crystal & space group & case & method & remark & result \\
\hline
BaSe$_2$ & C2/c & - & full matrix elements in PBEsol, on HSE06's bands & not converged & electron mobility from full matrix elements 31 cm²/(V s) \\
CdZnSe2 & P3m1 & carriers: electrons & full matrix elements in PBEsol, on HSE06's bands & - & electron mobility from full matrix elements 850 cm²/(V s) \\
anatase (TiO$_2$) & - & - & full matrix elements in PBEsol, on HSE06's bands & - & electron mobility from full matrix elements 180 cm²/(V s); hole mobility from full matrix elements 21 cm²/(V s) \\
3C-SiC & F-43m & - & full matrix elements in PBEsol, on HSE06's bands & - & electron mobility from full matrix elements 2400 cm²/(V s) \\
Zn2AlSbS2 & Cmc2_1 & carriers: electrons & full matrix elements in PBEsol, on HSE06's bands & - & electron mobility from full matrix elements 770 cm²/(V s) \\
CuAlTeSe & Cc & carriers: electrons & full matrix elements in PBEsol, on HSE06's bands & - & electron mobility from full matrix elements 1700 cm²/(V s) \\
BaCu$_2$Se$_2$ & I4/mmm & - & full matrix elements in PBEsol, on HSE06's bands & - & electron mobility from full matrix elements 82 cm²/(V s) \\
MgHgO$_2$ & R$\bar{3}$m & carriers: electrons & full matrix elements in PBEsol, on HSE06's bands & not converged & electron mobility from full matrix elements 160 cm²/(V s) \\
CsPrS2 & R-3m & - & full matrix elements in PBEsol, on HSE06's bands & - & electron mobility from full matrix elements 45 cm²/(V s); hole mobility from full matrix elements 11 cm²/(V s) \\
BeAl$_2$C$_2$ & P$\bar{4}$m2 & carriers: electrons & full matrix elements in PBEsol, on HSE06's bands & - & electron mobility from full matrix elements 600 cm²/(V s) \\
rutile SnO$_2$ & - & - & full matrix elements in PBEsol, on HSE06's bands & - & electron mobility from full matrix elements 390 cm²/(V s) \\
TmBiO$_3$ & R3c & - & full matrix elements in PBEsol, on HSE06's bands & - & electron mobility from full matrix elements 27 cm²/(V s) \\